First-principles data

Hf3Sn (space group Pm-3n) by PET-OMat-S (machine-learned potential) → heat of formation -0.21 eV per atom
indium gallium aluminum nitride (InGa3Al2N6) (space group No. 25) by DFT (r2SCAN) → density ρ 5.470 g/cc, mean nearest-neighbor separation 1.928 Å, lattice parameter a 3.201 Å, unit-cell edge length b 9.688 Å, unit cell dimension c 4.522 Å, avg. NN distance at the N site (4 neighbors) 1.969 Å
ordered BaS0.2Se0.8 (space group No. 71) by DFT (r2SCAN) → hole conductivity effective mass (directional harmonic mean) 0.554 m0
TiTa2W intermetallic (space group No. 5) by hybrid DFT (HSE06) → mean atomic volume 17.2 Å^3/atom
tin indium nitride (Sn2InN) (space group No. 160) by hybrid DFT (HSE06) (remark: without LO-TO splitting) → ω_max(Γ) 375 1/cm
Ba3SrSi2S8 (space group No. 5) by PET-OMat-S (machine-learned potential) (remark: without LO-TO splitting) → ω_max(Γ) 508 1/cm
L12 Au3Cu, +1% biaxial strain in the (110) plane by SCAN → calculated bandgap energy 0.00 eV; vs lab value: unstrained Au3Cu (ordered L1_2, Pm-3m): band gap = 0 eV (metallic, no gap)
Rb2CsKAg4S4 (space group No. 12), +2% biaxial strain in the (100) plane, other dimensions held by hybrid DFT (HSE06) (remark: without LO-TO splitting) → ω_max(Γ) 245 1/cm
potassium lead sulfide (K2Pb2S3) (space group No. 12) by DFT (r2SCAN) (remark: without LO-TO splitting) → ω_max(Γ) 260 1/cm
barium aluminum sulfide (BaAl2S4) (space group No. 97) by DFT-PBEsol (remark: doubtful) → electron effective mass 0.63 m0
GeAlSbSe (space group No. 156) by r2SCAN+rVV10 (remark: doubtful) → hole conductivity effective mass (directional harmonic mean) 0.231 m0
palladium silver oxide (PdAgO2) (space group No. 10) by Hartree-Fock → mean atomic volume 13.7 Å^3/atom
HgBe3S3Se (space group No. 160) by B3LYP → mean atomic volume 18.2 Å^3/atom
IrCo2Al2Ga intermetallic (space group No. 139) by DFT (LDA) → density of states within about 0.4 eV of the Fermi energy 0.445 states/eV per atom, largest on-site spin moment 0.016 μ_B
hafnium platinum sulfide (HfPt3S8) (space group No. 164), +1.5% biaxial strain in the (0001) plane by HISS+SOC → calculated bandgap energy 1.24 eV
CoPd5 (space group P-62m) by DFT-PBEsol → lattice parameter a 4.693 Å, unit cell dimension c 4.428 Å, density ρ 11.62 g/cc, mean nearest-neighbor separation 2.680 Å, shortest bond length from Co to its first coordination sphere 2.693 Å, distance from cobalt to the furthest atom in its first coordination sphere 2.709 Å